## V3O4 [I41md], transition: Néel
r²SCAN+U fit to orders, Monte Carlo results
T_N (fit to magnetic configurations): 280 K